Calculated properties

| Compound | Symmetry | Case | Theory | Remark | Surface formation energy [J/m2] |
|---|---|---|---|---|---|
| BaSi2 | Cmmm | (130) surface | PBE | - | 0.3 |
| Rb2Zn3O4 | Ibam | (001) surface | r2SCAN+rVV10 | - | 0.6 |
| omeiite (As2Os) | Pnnm | (101) face | r2SCAN+rVV10 | - | 1.8 |
| orthorhombic perovskite BaO3Ti | - | (100) face | r2SCAN+rVV10 | - | 1.3 |
| NiTbZn | P-62m | (10-10) face, spin-restricted | r2SCAN | - | 1.4 |
| HfSSe | P2/m | (101) face | r2SCAN+rVV10 | - | 0.3 |
| Ge2NiSe2Te2 | R-3m | (0001) face | r2SCAN | - | 0.0 |
| In3Pt2 | P-3m1 | (0001) face | r2SCAN+rVV10 | - | 1.3 |
| AlHfPt2 | P63/mmc | (0001) face | r2SCAN+rVV10 | - | 2.4 |
| InLuS2 | R-3m | (0001) face, another termination | r2SCAN+rVV10 | may be polar | 0.7 |
| Br5In3Sn | P21/m | (103) face | r2SCAN+rVV10 | - | 0.2 |
| ThCr2Si2-type As2BaCo2 | - | (001) face, spin-restricted | r2SCAN | - | 0.7 |
| B2MoP4 | R3m | (0001) face | r2SCAN | may be polar | 1.9 |
| AuCdPt2 | R-3m | (01-12) face | PBE | perhaps lowered by a distortion | 0.8 |
| MgAu8 | P-62m | (11-20) surface | r2SCAN | - | 0.9 |
| C15 TaV2 | Fd-3m | (311) face | r2SCAN | - | 2.9 |
| perovskite F3KMg | - | (211) face | r2SCAN | - | 0.9 |
| AlOs | Pm-3m | (110) face | r2SCAN | - | 2.6 |
| Cu2P2Th | P-3m1 | (0001) face | r2SCAN+rVV10 | - | 0.9 |
| Nb2Sn5 | P4/mbm | (100) surface, another cut | r2SCAN+rVV10 | perhaps lowered by a distortion | 0.6 |
| Ac2RuIn | Pmmn | (001) surface | r2SCAN+rVV10 | - | 0.6 |
| CaAuPb | Pmmn | (021) surface, another cut | r2SCAN | - | 0.7 |
| GeLaPd | I41md | (101) face | r2SCAN | - | 1.2 |
| CCeRu3 | Pm-3m | (100) face | r2SCAN | - | 2.1 |